* Ca₂CdO₆Se in R3̄: DFT (r2SCAN) conduction-band effective mass 0.48 m_e
* AlGa₂N₄Sc in P4̄2m: mTASK conduction-band effective mass 0.26 m_e
* Al₂As₂GaInSb₂ in P2: DFT (r2SCAN) (remark: doubtful) conduction-band effective mass 0.15 m_e
* Cd₄PbSTe₄ in R3m: DFT (r2SCAN) conduction-band effective mass 0.23 m_e
* MgO₃Si in C2/m: MN12-L conduction-band effective mass 0.43 m_e
* GaIn₂O₆Sc in P6̄m2: DFT (PBEsol) conduction-band effective mass 0.24 m_e
* NaLi2YP2 in P-3m1: mBEEF conduction-band effective mass 0.49 m_e
* Cu₂SrTe₂ in I4/mmm: r2SCAN+D3(BJ) conduction-band effective mass 0.24 m_e
* CsRbK2Se2 in P4mm: DFT (PBEsol) conduction-band effective mass 0.27 m_e
* F₆SrZn₂ in C2/m: DFT (r2SCAN) conduction-band effective mass 0.55 m_e
* Ba₂CdF₆ in Immm: r2SCAN+rVV10 conduction-band effective mass 0.57 m_e
* C2SbO3 in C2/m: r2SCAN+D3(BJ) (remark: doubtful) conduction-band effective mass 1.99 m_e
* Ca₂CdI₆ in P3̄1m: DFT-LDA (remark: doubtful) conduction-band effective mass 0.34 m_e
* CdO₄PRb in I4̄: optB88-vdW conduction-band effective mass 0.51 m_e
* Pb5SSe4 in I4/mmm: WC (remark: doubtful: the gap is so narrow that the bands may be inverted) conduction-band effective mass 0.12 m_e
* MgCdO2 in R3m: SOGGA conduction-band effective mass 0.17 m_e
* Cs2GeS3 in C2/m: optB88-vdW conduction-band effective mass 1.34 m_e
* AgRbS₄Sb₂ in C2: DFT (r2SCAN) conduction-band effective mass 0.42 m_e
* AlAuS₂ in Pccm: r2SCAN+rVV10+SOC conduction-band effective mass 0.31 m_e
* Mg2GeO4 in I-42d: DFT (PBEsol) conduction-band effective mass 0.35 m_e
* AlBiClS₄Sb in Cm: v2-sregTM conduction-band effective mass 0.39 m_e
* AuCl₃Rb₄ in Pm3̄m: DFT-LDA conduction-band effective mass 0.61 m_e
* Mg2CdZnO4 in P4mm: revTPSS conduction-band effective mass 0.24 m_e
* AlIn₄P₄Sb in P1: HISS conduction-band effective mass 0.11 m_e
* CdO₁₀Ti₄Zn in Amm2: DFT (r2SCAN) (remark: doubtful) conduction-band effective mass 1.60 m_e
* BrCdI₅KSb in P1: HISS conduction-band effective mass 0.88 m_e
* PbSb2O6-type CaSb2O6 in P-31m: mBJ conduction-band effective mass 0.57 m_e
* TaNbCo2Si2 in P-4m2: DFT (PBEsol) conduction-band effective mass 0.22 m_e
* Al₂As₂InP in I4̄m2: DFT-LDA (remark: doubtful) conduction-band effective mass 0.12 m_e
* BeCdSSe in P3m1: PBEsol+D3(BJ) conduction-band effective mass 0.15 m_e
* Mg₈SSeTe₆ in Pm: DFT-LDA conduction-band effective mass 0.18 m_e
* CaSnTe₂ in P4/mmm: DFT (r2SCAN) conduction-band effective mass 0.11 m_e